Simulation summary

compound, space group, case, functional, remark, result
Au1 P1 Sr2, "P2_1/m, No. 11", -, r²SCAN+rVV10, -, V/N 27 Å³/atom
Mg1 O3 V1, "Cmcm, No. 63", -, HSE06, -, calculated energy gap 4.2 eV
Co1 Si2 Th3, "Pnma, No. 62", -, r2SCAN, -, V/N 23 Å³/atom
hcp Pt, "P6_3/mmc, No. 194", without spin polarization, r2SCAN, -, formation energy from the elements 0.1 eV/atom
Zn3Mn9O16, P-4m2, (103) surface, r2SCAN, -, specific surface energy 1.2 J m-2
Ga1 Ir2 O6 (10-10), "P321, No. 150", -, r2SCAN, -, specific surface energy 1.7 J m-2
Al19 Ni5 Y3, "Cmcm, No. 63", -, r2SCAN, -, density 4.12 g/cc; E_compound − E_competing phases 7 meV atom⁻¹; cohesive energy 4.38 eV/atom; D(E_F) 0.26 per eV per atom
P1 S4 Sc1, "P-1, No. 2", -, r²SCAN+rVV10, -, net spin moment 0.0 μ_B/atom
TaRhGa, P-62m, (30-32) surface, r2SCAN, -, specific surface energy 2.1 J m-2
Ag2HgGeTe2Se2, C2, (100) surface, r2SCAN, "on (100), next to Ag and Se", "activation barrier E_a for dissociative adsorption of H2(g) calculated with the r2SCAN functional 1.567 eV; E_ads(dissociated H2, adjacent fragments, r2SCAN) 1.45 eV; H2 dissociation TS energy (r2SCAN) 1.57 eV"
Hf2 S3, "C2/m, No. 12", -, r2SCAN, -, calculated energy gap 0.0 eV
Y4O4S3, Amm2, -, HSE06, -, HSE06 conduction-band complexity factor 3.2; effective mass m* of electrons along the axis of smallest mass from the HSE06 hybrid functional 0.15 m_e; HSE06 electron effective mass along the heaviest direction 4.23 m_e; minimum same-k energy spacing from the lowest conduction band to the next near the conduction band minimum in HSE06 0.89 eV; assured HSE06 conduction-band complexity factor 3.2; assured DOS mass m_d* for electrons from HSE06 0.86 m_e
Ag1 Hg2 In1 S4, "Cm, No. 8", In-site Sr, "r²SCAN+rVV10, against HSE06's band edges", -, "donor level below the CBM 0.49 eV; acceptor transition level relative to the valence band maximum 0.20 eV; min(E_T − E_V, E_C − E_T) for the deepest defect level 0.20 eV"
Ge1 Ir1 Se1 (100), "P2_1, No. 4", -, the study of adsorption in HSE06+D4 (starting from r²SCAN+rVV10's structures), -, energy change on oxygen adsorption using the HSE06 hybrid functional with Grimme's D4 dispersion 1.20 eV; energy change on sulfur adsorption using the HSE06 hybrid functional with Grimme's D4 dispersion -0.85 eV; HSE06-D4 adsorption energy of O relative to that of S 2.054 eV
ordered Hf0.5Ti0.5N, "R-3m, No. 166", -, r2SCAN, -, modulus of rigidity 178 GPa; Young's modulus (Y) 439 GPa
Ge3 Se2 Te1, "Cmc2_1, No. 36", -, r²SCAN+rVV10, -, calculated energy gap 0.0 eV